Q: What does DFT (r2SCAN) give for CuAu-ordered Ga2PAs (-3% (001) biaxial strain)?
A: The lowest optical phonon frequency at Γ (imaginary shown as negative) is 89.39 1/cm.

Task: estimate the MACE-MPA-0 (machine-learned potential) result for Cr3Mn3Ge2 (P-6m2).
Answer: formation enthalpy -0.02 eV/atom

Task: estimate the PET-OMAD-S (machine-learned potential) result for ReC2 (P6_3/mmc) (remark: without LO-TO splitting).
Answer: highest optical phonon frequency at Γ 690 1/cm

Task: estimate the hybrid DFT (HSE06) result for GeSc2Sb2Te7 (P-3m1) (remark: doubtful: the gap is so narrow that the bands may be crossed or inverted).
Answer: computed E_gap 0.13 eV

Q: What does DFT-PBEsol give for SnSiO4 (P2_1) ([001], [010] shear strain component = +0.75%)?
A: The electron effective mass is 0.59 m0.

Task: estimate the DFT-PBEsol result for MgCdTe2 (P4/mmm) (-1.5% uniaxial strain along [001], other dimensions held) (remark: without LO-TO splitting).
Answer: highest optical phonon frequency at Γ 193 1/cm

Task: estimate the MACE-MPA-0 (machine-learned potential) result for WSiGe (P3212).
Answer: K_0 256 GPa

Task: estimate the DFT-PBEsol result for PbSc2ZrO6 (P4/mmm).
Answer: crystal density 6.469 g/cc, mean nearest-neighbour distance 2.126 Å, cell parameter a 3.899 Å, unit cell dimension c 8.176 Å and mean distance d_avg of the 4 nearest atoms from the Pb site 2.757 Å

Task: estimate the DFT-PBE result for Fe2SSe (P21/m) (-3% uniaxial strain along [100], other dimensions held).
Answer: total magnetic moment per atom 0.01 μB/atom

Task: estimate the DFT-PBE result for In5GaP6 (Pm).
Answer: cell volume per atom 25.4 Å3/atom

Q: What does BLYP give for TiV2NbO8 (C2/m) (remark: doubtful: it includes the strain energy of another functional's geometry)?
A: The formation enthalpy is -2.92 eV/atom.

Task: estimate the hybrid DFT (HSE06) result for ScGe2SbSe5 (P3m1).
Answer: computed E_gap 0.95 eV